Calculated properties

Q: What does r2SCAN+rVV10 give for monoclinic Ac1 K3 Pu2 S6 (space group C2/m)?
A: The sizes of spin moments (with spin-orbit coupling, Pu) is 4.58 μB and the net spin moment (with spin-orbit coupling) is 9.71 μB per formula unit.

Q: What does r2SCAN give for triclinic Li6 O7 Pu2 (space group P-1)?
A: The sizes of spin moments (with spin-orbit coupling, Pu) is 3.32 μB.

Q: What does r2SCAN give for cubic Mn2 Pt1 Zn1 (space group F-43m)?
A: The sizes of spin moments (with spin-orbit coupling, Mn) is 3.89 μB and the net spin moment (with spin-orbit coupling) is 0.24 μB per formula unit.

Task: estimate the r2SCAN+rVV10 result for K2LaNpS4 (space group P2/m).
Answer: sizes of spin moments (with spin-orbit coupling, Np) 3.51 μB